Computed values

Calculations on interstitially incorporated La in H-containing amorphous SiOCN (11% H) (charge +2, Fermi level at the gap centre, ⟨lowest-energy site⟩ averaged over the simulation cells) with r²SCAN+rVV10 on r²SCAN geometries (remark: not checked against measurements; the glass is a bond-switching model; charge or spin leaves the guest in some cells) yield a solution energy relative to bulk La of -0.35 eV and a formation energy with μ_La set to the energy of an isolated La atom of -4.57 eV.

With DFT (r2SCAN), we obtain for an N dangling bond (backed by two Si) with added H near the interface of SiO2 on Si3N4 (model 2) (0.9 Å from interface 2 on the amorphous Si3N4 side) (remark: one site in one model; this method missed its lab check) a N–H separation at charge state 0 of 1.016 angstrom, a nitrogen–hydrogen harmonic stretching wavenumber, charge state 0 of 3513 1/cm, an anharmonic N-H stretch vibration wavenumber, q = 0 of 3368 1/cm, a harmonic ω(N-D) at charge state 0 of 2567 1/cm and an anharmonic ν(N-D), q = 0 of 2489 1/cm.

With r²SCAN + Boltzmann transport with a constant mean free path, we obtain for Li13Sn5 (P-3m1, #164) (relaxed using the r2SCAN functional) (remark: not checked against measurements) a Δρ⊥/ρ0 (orbital, averaged over three axes, Bλ = 100 T·nm) of 1.7 %, a Δρ⊥/ρ0 (orbital, averaged over three axes, Bλ = 1000 T·nm) of 59 %, an orbital Δρ/ρ (B ∥ I, three-axis average, Bℓ = 100 T nm) of 1.2 % and an orbital Δρ/ρ (B ∥ I, three-axis average, Bℓ = 1000 T nm) of 25 %.

Calculations on trimethylaluminium on clean ZrN(100) (coverage 0.73 × 10¹⁴ cm⁻², molecular state) with rev-vdW-DF2 (remark: the same calculation in r2SCAN+rVV10 missed its lab check) yield an E(adsorbate/surface) − E(surface) − ½E(Al2Me6) of -1.78 eV.

Calculations on the reaction Si-H* + hexyne → Si-(hexyne·H)* (hexyne = 3-hexyne) on H-passivated Si(100)-2×1 with each dimer atom bonded to one H (surface cell area 1.18 nm²) with optB88-vdW//r²SCAN+rVV10 (remark: not checked against measurements) yield a ΔE, separated reactants → adsorbed products of -2.12 eV.

With ωB97M-V//ωB97X-D3(BJ), we obtain for the dissociation of gas-phase FeBr2⁺ into FeBr⁺ and Br (remark: not checked against measurements) an energy change on dissociation at 0 K of 1.80 eV.

Calculations on a H interstitial neighboring a F interstitial in InGaZnO4 (P2/m, #10) (Ga and Zn ordered in rows, charge +1, spin 1/2, about C1 symmetry, nucleus: In with 6 O at 2.15 to 2.26 Å, 3.16 Å from the atom with the most spin) with r²SCAN on HSE06 geometries (remark: a lower, rearranged state exists) yield a ¹¹⁵In nuclear quadrupole coupling constant of 197 MHz and a ∫(ρ↑ − ρ↓) dV over the atom's Voronoi cell of -0.002 electrons.

Calculations on the gas-phase dissociation SiMe2(iBu)⁻ → SiMe2 + iBu⁻ with ωB97M-V//ωB97X-D3(BJ) (remark: not checked against measurements) yield an energy change on dissociation at 0 K of 3.41 eV.

Calculations on single Co atom on freestanding 1H-WS2 monolayer with two adjacent S vacancies in the top S layer with HSE06+rVV10 on r²SCAN+rVV10 geometries (remark: not checked against measurements) yield a penetration barrier from above, relative to the landing site of 3.72 eV and a penetration barrier from below, relative to the landing site of 2.43 eV.

Calculations on ZrSi2 (Cmcm, #63) (monocrystalline with (101) top facet, current flow along [10-1], zero surface specularity) with r²SCAN + a Boltzmann size-effect model (remark: not checked against measurements; its bulk resistivity comes from a calculation that missed its lab check) yield an electrical resistivity as a 5 nm thin film at 295 K of 29.8 uOhm cm, an electrical resistivity as a 10 nm thin film at 295 K of 21.8 uOhm cm and an electrical resistivity as a 20 nm thin film at 295 K of 17.5 uOhm cm.

With r²SCAN+rVV10, we obtain for a free-standing (111) film of 5 cation layers cut from polar orthorhombic (Pca21) Hf0.5Zr0.5O2 (polar axis c, Hf and Zr in alternate planes, with 1 × (OH⁻ added on the positive face and H⁺ added on the negative face) per 45 Å² cell) (remark: the same calculation in HSE06 missed its lab check; sensitive to the arrangement of H; the k-mesh can miss a band edge) an IE from the bulk valence band edge (P⁺ face) of 6.97 eV and an ionization energy from the bulk VBM at the negative polar surface of 6.42 eV.

Calculations on an O atom (bonded to 2 Ga and 1 Zn at 1.86 to 1.89 Å) in non-crystalline In–Ga–Zn oxide with [In]:[Ga]:[Zn] = 1:1:4 (melt-quench model no. 3, without defects) with r²SCAN with semicore states (remark: such values missed their lab check; a learned potential made the glass) yield a nuclear quadrupole coupling constant C_Q of ¹⁷O of 5.51 MHz.

With LAK on r²SCAN geometries, we obtain for a Ga atom (bonded to 5 O; 3.77 Å from the defect) at an O vacancy holding one H (charge +1; as H on metal; the missing O was bonded to 1 In, 1 Ga and 2 Zn; nearest metals Ga at 1.7 Å, Zn at 2.1 Å, Zn at 2.3 Å, In at 2.8 Å and Ga at 3.5 Å) in non-crystalline In–Ga–Zn oxide with [In]:[Ga]:[Zn] = 1:3:2 (remark: such values missed their lab check; a learned potential made the glass) a ⁷¹Ga QCC (C_Q) of -9.2 MHz.

Calculations on the etch step (*O)3Si(OCH3) + HF(g) → (*O)2SiF(OCH3) + *OH (HF breaking the Si-O back bond) on α-cristobalite SiO2(101) with 4.9 single silanols per nm² (1.63 nm² cell) with HSE06-D3(BJ)//r²SCAN+rVV10 with a ωB97M-V cluster correction (remark: r2SCAN+rVV10 missed its lab check on barriers) yield an activation energy from the adsorbed state of 1.66 eV, an E(TS) − E(separated reactants) of 0.97 eV and a reverse barrier height of 0.62 eV.

With CCSD(T)//ωB97X-D3(BJ), we obtain for dissociative ionization of gas-phase VO(NH2) by electron impact to give V(NH2)⁺ + O + 2e⁻ (remark: not checked against measurements; some of this molecule's thresholds have a large triples correction) a 0 K thermochemical limit for the reaction of 13.09 eV.

Calculations on the reaction CH2C(N)CH2O* + O* → CH2C(N)CHO* + OH* on Cu(111) with RPBE//rev-vdW-DF2 (remark: not checked against measurements) yield a reaction energy relative to isolated adsorbed species, without coadsorbate interactions of -0.89 eV.

With r²SCAN+rVV10//rev-vdW-DF2, we obtain for the reaction RhO(Cp)* → Rh(Cp)* + O* on Rh(111) (remark: the same calculation in rev-vdW-DF2 missed its lab check; the slab's lower magnetic state isn't used) a reaction barrier measured from the adsorbed reactant of 0.14 eV.

Calculations on Zn-for-Mo substitution in a freestanding 2H-phase MoTe2 monolayer with r²SCAN+rVV10 (remark: such values missed their lab check) yield a charge-state transition level (0/+) referenced to the VBM of 0.08 eV, a charge-state transition level (0/+) under the CBM of 1.09 eV, a vacuum-aligned ε(+1/0) of -4.99 eV, a charge-state transition level (-/0) referenced to the VBM of 0.68 eV, a charge-state transition level (-/0) under the CBM of 0.49 eV and a vacuum-aligned ε(0/-1) of -4.39 eV.

With r²SCAN+rVV10, we obtain for the etch step *Ni + *OH + HBr(g) → *Ni-Br + H2O(g) (HBr turning OH into H2O; once the site has reacted with 1 HBr) on bare NiO(100) (1.38 nm² cell) (remark: not checked against measurements; a barrierless path may exist; no Hubbard U) an activation energy from the adsorbed state of 0.74 eV, an energy of the transition state relative to the isolated reactants of 0.03 eV and a transition-state energy relative to the adsorbed products of 0.16 eV.

Calculations on a 2-atom Sb cluster on a free monolayer of MoS2, with one top S in 16 missing (unreacted with the surface) with r²SCAN+rVV10 (remark: this method missed its lab check; the flat form isn't level) yield an energy of the heaped or upright form less the flat-lying form of -0.17 eV.

Calculations on dissolved Cu in HfB2 (P6/mmm) (rich limits set by the pure elements or spontaneous vacancies, ignoring other compounds) with optB86b-vdW on r²SCAN geometries (remark: not checked against measurements; may not be converged with the cell's size; this route is in doubt) yield an equilibrium Ea for interstitial diffusion from the ground-state site, Hf-rich of 8.86 eV and an equilibrium Ea for interstitial diffusion from the ground-state site, B-rich of 8.15 eV.

With r²SCAN + T-matrix and Boltzmann transport, we obtain for a Mo interstitial in wurtzite AlN (neutral defect, directionally averaged) (remark: this method missed its lab check) a κ_lat(300 K) at a defect concentration of 1×10¹⁷ cm⁻³ of 343 W m⁻¹ K⁻¹, a lattice thermal conductivity (LTC) with 1 × 10^18 defects/cm^3 at T = 300 K of 334 W m⁻¹ K⁻¹, a lattice heat conductivity for 1 × 10¹⁹ defects per cubic centimeter at 300 K of 271 W m⁻¹ K⁻¹, a lattice thermal conductivity (LTC) with 1 × 10^20 defects/cm^3 at T = 300 K of 122 W m⁻¹ K⁻¹ and a phonon thermal conductivity at 300 K and a defect density of 1 × 10²¹ cm⁻³ of 36.0 W m⁻¹ K⁻¹.

Calculations on crystalline InGaZnO4 (R3m) containing 4.9×10²⁰ cm⁻³ of substitutional Ti on 4% of the Ga positions (gallium and zinc occupying different crystal layers, neutral dopant superlattice, r2SCAN cell parameters of the undoped host, SOC excluded) with DFT (r2SCAN) (remark: the same calculation in HSE06 missed its lab check) yield a calculated ΔEg on doping (host-like band edges) of 0.043 eV.

With HSE06 on r²SCAN geometries, we obtain for an O atom (bonded to 2 Ga; 3.03 Å from the defect) at an O vacancy holding two H (charge +2; as one H on metal and a hydroxyl; the missing O was bonded to 4 Ga; nearest metals Ga at 1.8 Å, Ga at 2.1 Å, Ga at 2.2 Å, Ga at 2.4 Å and Ga at 3.3 Å) in Ga2O3 in the amorphous phase (remark: such values missed their lab check; a learned potential made the glass) a nuclear quadrupole coupling constant C_Q of ¹⁷O of -5.76 MHz.